DFT results

CaCrRh2 in No. 123, pressurized to 9 GPa by DFT-PBEsol => D(E) averaged from about 0.2 eV below to about 0.2 eV above EF 0.762 states/eV per atom, average vF 3.344 10⁵ m/s, spin polarization ratio near the Fermi energy 28.83 %, maximum local spin moment 1.759 Bohr magnetons, magnetocrystalline anisotropy energy (positive for an easy axis) 0.066 meV atom⁻¹, Ku 0.711 MJ/m³
Hf2PtS6 in No. 164 by rev-vdW-DF2 => bulk modulus B 42 GPa